First-principles data

formula; symmetry; case; method; remark; result
Ba3(AsO4)2; R-3m; Si on As's site; r2SCAN with HSE06 band edges; further charges may be stable; emission FWHM at 300 K for electron capture in charge state 0 0.65 eV
SrIn₂Se₄; Fddd; Mg(In) center, site 32h at 0.09 0.0 0.95; r2SCAN+rVV10 with HSE06 band edges; further charges may be stable; emission FWHM at 300 K for electron capture in charge state 0 0.35 eV
Ba₃In₄O₉; R32; V(O) center, site 9d at 0.46 0 0; r2SCAN with HSE06 band edges; "further charges may be stable; The perfect crystal gains by a distortion that a defect or a carrier set off in another calculation, so it is probably unstable at 0 K, and these numbers are for the undistorted form"; PL band width W(300 K) for hole capture by the +1 state 0.55 eV
BaAgSeF; P4/nmm; V(F) center; r2SCAN with HSE06 band edges; -; PL band width W(300 K) for hole capture by the 0 state 0.38 eV
rhombohedral LaGaO₃; -; V(Ga) center; r2SCAN with HSE06 band edges; further charges may be stable; emission FWHM at 300 K for electron capture in charge state -2 0.62 eV
monoclinic CaGa₂O₄; -; Gaᵢ center; r2SCAN with HSE06 band edges; further charges may be stable; PL band width W(300 K) for hole capture by the +1 state 0.71 eV
YMgAlSe4; Imma; Ca on Y's site; r2SCAN+rVV10 with HSE06 band edges; further charges may be stable; emission FWHM at 300 K for electron capture in charge state 0 0.37 eV
Ca₆HfO₈; Fm3̄m; Hf(Ca) center; r2SCAN with HSE06 band edges; -; PL band width W(300 K) for hole capture by the +1 state 0.57 eV
orthorhombic Sb₂Se₃; -; C(Sb) center, site 4c at 0.36 0.25 0.96; r2SCAN+rVV10 with HSE06 band edges; -; PL band width W(300 K) for hole capture by the -1 state 0.29 eV
YF₃; P6₃/m; V(F) center; r2SCAN with HSE06 band edges; -; PL band width W(300 K) for hole capture by the 0 state 0.80 eV
Rb2PtCl6; Fm-3m; Ba on Rb's site; r2SCAN+rVV10 with HSE06 band edges; further charges may be stable; PL band width W(300 K) for hole capture by the 0 state 0.53 eV
MgMo₃S₄; P1̄; V(Mo) center, site 2i at 0.46 0.1 0.77; r2SCAN with HSE06 band edges; further charges may be stable; emission FWHM at 300 K for electron capture in charge state 0 0.20 eV
Mg2ZnO3; Cmc21; Ce on Zn's site; r2SCAN with HSE06 band edges; further charges may be stable; PL band width W(300 K) for hole capture by the +1 state 0.57 eV
low clinoenstatite MgSiO₃; -; V(Mg) center, site 4e at 0.24 0.01 0.46; r2SCAN with HSE06 band edges; -; emission FWHM at 300 K for electron capture in charge state -1 0.85 eV
ScAl7N8; Cm; Cr on Sc's site; HSE06; -; PL band width W(300 K) for hole capture by the 0 state 0.65 eV
forsterite (Mg2SiO4); Pnma; interstitial O; r2SCAN with HSE06 band edges; further charges may be stable; PL band width W(300 K) for hole capture by the -2 state 0.78 eV
ordered Sn₀.₅Ge₀.₅O₂; I4₁md; V(Sn) center; r2SCAN with HSE06 band edges; -; emission FWHM at 300 K for electron capture in charge state +1 0.56 eV
PtS2; R-3m; N on S's site; r2SCAN+rVV10 with HSE06 band edges; -; PL band width W(300 K) for hole capture by the -1 state 0.30 eV
HfAs₂O₇; P2₁/c; Hf(As) center, site 4e at 0.28 0.69 0.57; r2SCAN with HSE06 band edges; -; emission FWHM at 300 K for electron capture in charge state 0 0.74 eV
ZrGe2O6; C2/c; Ge on Zr's site; r2SCAN with HSE06 band edges; -; PL band width W(300 K) for hole capture by the -2 state 0.72 eV
bixbyite Dy₂O₃; -; F(O) center; HSE06; further charges may be stable; PL band width W(300 K) for hole capture by the 0 state 0.66 eV
Zr3GeO8; I-42m; Nb on Zr's site, site 2a at 0 0 0; r2SCAN with HSE06 band edges; -; PL band width W(300 K) for hole capture by the 0 state 0.59 eV
Ba₃ZnPtO₆; R3̄c; V(Pt) center; r2SCAN with HSE06 band edges; further charges may be stable; emission FWHM at 300 K for electron capture in charge state -3 0.58 eV
InGa3N4; Cm; V on Ga's site, site 2a at 0.5 0 0.5; r2SCAN with HSE06 band edges; -; PL band width W(300 K) for hole capture by the +1 state 0.49 eV